Q: What does r2SCAN give for V2CoPd in P4/mmm, No. 123?
A: The formation energy is -0.13 eV atom⁻¹.

Q: What does HSE06 give for CsRb2Ag3P2 in R-3m, No. 166?
A: The formation energy is -0.36 eV atom⁻¹.

Task: estimate the SevenNet-l3i5 (machine-learned potential) result for HfTi3C2N2 in P4mm, No. 99.
Answer: formation energy -1.31 eV atom⁻¹

Task: estimate the PBEsol result for HfTi2Fe3Ir2RhGa3 in Cm.
Answer: formation energy -0.64 eV atom⁻¹

Q: What does HSE06 give for MgCd4SeTe4 in Cm, No. 8?
A: The formation energy is -0.72 eV atom⁻¹.

Q: What does r2SCAN+rVV10 give for LaVO4 in P4/nbm, No. 125?
A: The formation energy is -3.27 eV atom⁻¹.

Q: What does LDA give for ordered Mg0.375Zn0.625O in Pm, No. 6 (remark: doubtful: it includes the strain energy of another functional's geometry)?
A: The formation energy is -2.14 eV atom⁻¹.

Q: What does r2SCAN give for MgAlGaO4 in Cm?
A: The formation energy is -2.80 eV atom⁻¹.

Q: What does PBEsol give for Sn3C5 in P-43m, No. 215?
A: The formation energy is 1.14 eV atom⁻¹.

Task: estimate the optB86b-vdW result for PdAu2Sn3 in R-3c, No. 167 (remark: doubtful: it includes the strain energy of another functional's geometry).
Answer: formation energy -0.29 eV atom⁻¹

Q: What does r2SCAN give for Zr2W2C3 in R-3m?
A: The formation energy is -0.60 eV atom⁻¹.

Q: What does PET-OMat-S (machine-learned potential) give for CoNi2Au6Ga6 in R3?
A: The formation energy is -0.14 eV atom⁻¹.

Task: estimate the PBEsol result for Os4Ga in I4/m.
Answer: formation energy 0.24 eV atom⁻¹

Q: What does rev-vdW-DF2 give for Mo2SSeTe2 in C2/m?
A: The formation energy is -0.51 eV atom⁻¹.

Task: estimate the r2SCAN+rVV10 result for a free-standing 2D crystal of TiSnPtS6 in Cm, No. 8 (1 ML).
Answer: formation energy -0.80 eV atom⁻¹

Task: estimate the PBEsol result for Y2IrNiAl in Imm2, No. 44.
Answer: formation energy -0.72 eV atom⁻¹

Q: What does r2SCAN give for Bi4Ta2O11 in P-1, No. 2?
A: The formation energy is -2.10 eV atom⁻¹.

Q: What does HSE06+D3(BJ) give for Nb2RhS6 in C2/m (remark: doubtful: it includes the strain energy of another functional's geometry)?
A: The formation energy is -1.03 eV atom⁻¹.

Task: estimate the SevenNet-l3i5 (machine-learned potential) result for ZrNiSi in I4/mmm.
Answer: formation energy -0.90 eV atom⁻¹

Q: What does SevenNet-l3i5 (machine-learned potential) give for SrAgO2 in C2/m, No. 12?
A: The formation energy is -1.48 eV atom⁻¹.

Task: estimate the r2SCAN result for ordered Sr0.5Ca0.5Se2 in P4/nbm, No. 125.
Answer: formation energy -1.52 eV atom⁻¹

Q: What does HSE06 give for Cs2LiFeCl6 in Fm-3m, No. 225 (remark: not the ground state)?
A: The formation energy is -1.72 eV atom⁻¹.

Q: What does PBEsol give for Cd4Hg2SeSTe4 in C222, No. 21?
A: The formation energy is -0.35 eV atom⁻¹.

Q: What does PBEsol give for Au4CuGa in Cmmm, No. 65?
A: The formation energy is -0.10 eV atom⁻¹.

Task: estimate the r2SCAN result for Sc3BiSbTe in C2.
Answer: formation energy -1.12 eV atom⁻¹

Task: estimate the PBEsol result for Ir3RhIn4 in I4/mmm.
Answer: formation energy -0.13 eV atom⁻¹

Task: estimate the HSE06+D3(BJ) result for AgAuP2O4 in Pm, No. 6 (remark: doubtful: it includes the strain energy of another functional's geometry).
Answer: formation energy -1.12 eV atom⁻¹

Q: What does HSE06 give for Mn2FeCo in I4/mmm, No. 139 (remark: doubtful: it includes the strain energy of another functional's geometry)?
A: The formation energy is 0.75 eV atom⁻¹.

Q: What does r2SCAN+D3(BJ) give for a free-standing 2D crystal of TaMoS4 in Pc, No. 7 (1 ML)?
A: The formation energy is -1.08 eV atom⁻¹.

Q: What does PET-OMat-S (machine-learned potential) give for RuRhCo in I4mm, No. 107?
A: The formation energy is 0.10 eV atom⁻¹.

Task: estimate the PET-OMat-S (machine-learned potential) result for Ti2ZrMoSeS7 in Cm (remark: doubtful: it includes the strain energy of another functional's geometry).
Answer: formation energy -1.12 eV atom⁻¹

Task: estimate the SCAN+rVV10 result for NbMoWSSe5 in Cm (remark: doubtful: it includes the strain energy of another functional's geometry).
Answer: formation energy -0.77 eV atom⁻¹